First-principles data

cubic perovskite barium metasilicate was studied in SevenNet-l3i5+D3(BJ) (machine-learned potential), where its formation energy equals -2.58 eV/atom. In experiments on BaSiO3 (orthorhombic, P212121), the formation enthalpy is -1608 kJ/mol.
orthorhombic InLi2BS4 [Ama2, #40] was studied in r²SCAN0 (remark: doubtful: it includes the strain energy of another functional's geometry), where its energy relative to the I-4 order equals 50.28 meV/atom.
Within PET-OMat-S (machine-learned potential), SrVF6 [Fm-3m] (on the lattice of SrMoF6) is found to have a shear modulus (Hill average) of 14.17 GPa, a Young's modulus (Hill average) of 36.92 GPa, an elastic constant C11 of 68.80 GPa, an elastic constant C12 of 12.49 GPa, an elastic constant C44 of 8.60 GPa and a Poisson's ratio (Hill average) of 0.303.
scheelite strontium tungstate [I4_1/a, #88] (uniaxial ε_[110] = +3%, ε_⊥ = 0) was studied in AK13, where its theoretical smallest direct gap equals 5.006 eV.